Calculated properties

2H-WS₂ (P6₃/mmc), vacancy-vacancy pair (V_{W}–V_{W}), 2H polytype, at the measured lattice, charge 0, atom: S with 1 S at 2.10 Å and 1 W at 2.33 Å, bonded to the defect's own S by r2SCAN -> S Bader charge q (ground state) -0.21 e
Si(001)-(2×1) surface terminated with hydrogen except at the reaction site, band of the wag of GeH2 bonded to two Si (mixed with the twist of GeH2 bonded to two Si; one mode per cell) at the reacting site before the step Cl* + H* → HCl(g) (with one atom from each of two neighbouring top atoms that aren't dimerised (GeH-Cl and GeH-H); each site atom also has an outer H), 2.4 nm² supercell by PBEsol -> wave number (harmonic) 559 1/cm
Au-Al compound AuAl (P2₁/m), single Au self-diffusion hop by the vacancy mechanism, migration between crystallographically equivalent 2e Au sites (shortest contact 2.61 Å, to Al), jump length 2.96 Å, jump vector [0.38, -0.5, 0.04] in units of the cell vectors, β = 92° setting by r2SCAN + a wind-force scattering model (remark: this method missed its lab check) -> electromigration wind-force coefficient K, Z*_wind × ρ, with j parallel to the jump vector (negative = force in the direction of electron flow) -268 micro-ohm cm
the gas-phase dissociative electron attachment e⁻ + CF3SF5 → SF4CF3 + F⁻, parent molecule: trifluoromethylsulfur pentafluoride by r2SCAN-D4//ωB97X-D3(BJ) (remark: not checked against measurements) -> thermochemical threshold at 0 K 0.89 eV
the reaction Ni(CH3CH(CH3)NCHCHNC(CH3)CH3)* → Ni* + CH3CH(CH3)NCHCHNC(CH3)CH3* on Al/Ni-terminated NiAl(110) by harmonic transition-state theory on rev-vdW-DF2 (remark: this method missed its lab check on barriers; an earlier saddle may be higher; the saddle is mainly another motion than the bond's breaking) -> 200 °C forward rate constant, log10(k/s⁻¹) 5.6, 300 °C forward rate constant, log10(k/s⁻¹) 6.6, 400 °C forward rate constant, log10(k/s⁻¹) 7.3, 300 °C reverse rate constant per site at unit coverages, log10(k/s⁻¹) 9.6
amorphous-phase In₂O₃, O atom (bonded to 4 In; 3.12 Å from the defect) at an O vacancy holding two H (charge 0; as two H on metals; the missing O was bonded to 4 In; nearest metals In at 2.1 Å, In at 2.4 Å, In at 2.7 Å, In at 2.8 Å and In at 3.5 Å) by HSE06 on r2SCAN geometries (remark: such values missed their lab check; a learned potential made the glass; includes a lasting rearrangement of the glass) -> nuclear quadrupole coupling constant C_Q of ¹⁷O 2.05 MHz
clean W(110), reaction MoF6 → MoF5* + F* at a full inhibitor layer of acetic acid (bound by AcOH → C2H3O2* + ½ H2; 7.4 per nm²), 1.48 nm² surface unit cell by r2SCAN+rVV10 (remark: not checked against measurements; the inhibitors move aside, over an unknown barrier) -> ΔEr for forming the adsorbed products from the non-interacting reactants -0.55 eV
clean Rh(111), C atom (bonded to O and S) of intact adsorbed COS, at a coverage of 1.01/nm² by r2SCAN on r2SCAN+rVV10 geometries (remark: at best metastable, as a reacted form is lower) -> ground-state q_Bader(C) 0.65 e, final-state partial charge on C from Bader analysis, including the charge of the core hole -0.15 e, Bader electrons gained by the adsorbate upon core-hole creation (overestimates the charge transfer) 0.96
*SiClF₂ → *SiF₂ + *Cl on CoSi₂(111) (Si-terminated) by harmonic transition-state theory on optB88-vdW//rev-vdW-DF2 (remark: the same calculation in rev-vdW-DF2 missed its lab check on barriers) -> 200 °C forward rate constant, log10(k/s⁻¹) 7.8, 300 °C forward rate constant, log10(k/s⁻¹) 8.6, 400 °C forward rate constant, log10(k/s⁻¹) 9.2, 300 °C reverse rate constant per site at unit coverages, log10(k/s⁻¹) 11.4
HfBr₄ adsorbate on a dried a-SiO₂ slab with strained, exposed Si and 1.4 free OH groups/nm², coverage 0.69 per nm², reacted: split into HfBr3 (on O and Si) and Br (on Si), 1 Br-Hf bond opened by ωB97M-V//r2SCAN+rVV10 (remark: the same calculation in r2SCAN+rVV10 missed its lab check; one small patch, and a learned potential made the glass; the surface is metastable, as it has a lower form; other products may be lower) -> E_ads for reactive adsorption from the gas phase (negative if exothermic) -3.72 eV
WN (Pm-3m), Mo on W's site by r2SCAN (remark: not checked against measurements) -> Mo impurity formation energy, referenced to bulk Mo and bulk W 0.00 eV
In-Ga-Zn oxide (amorphous, 3:1:1 metal atomic ratio), In atom (neighbours O at 2.10, 2.13, 2.18, 2.18 and 2.21 Å; nearest metal Ga at 3.00 Å; 2.24 Å from the defect) at an O vacancy (charge +1; the missing O was bonded to 4 In; nearest metals In at 2.1 Å, In at 2.2 Å, In at 2.6 Å, In at 2.6 Å and In at 3.7 Å) by LAK on r2SCAN geometries (remark: not checked against measurements; a learned potential made the glass; it may ionize in a larger cell; the isotropic part lacks core polarization; this form is never the stable one in HSE06) -> isotropic hyperfine interaction with the indium-115 nucleus 789 MHz, principal ¹¹⁵In hyperfine coupling constant of least magnitude 762 MHz, principal value of A(¹¹⁵In) with the second-largest magnitude 763 MHz, A_max(¹¹⁵In) (hyperfine principal value of largest magnitude) 844 MHz